Simulation summary

1. Al2TiO5 (aluminum titanate) in Pnnm, at 10 GPa: MS2 calculated bandgap energy 4.23 eV
2. ZrTiTa2N4 in Pmm2, (001)-plane biaxial strain: -1%: PET-OMAD-S (machine-learned potential) atomic volume 10.3 Å³ per atom
3. Ba4MgO5 in I4/m: HSE06 effective mass of electrons 0.65 m0
4. V2W7 in P-3m1: MS2 density of states N(E) averaged over approximately EF ± 0.2 eV 0.385 states/eV per atom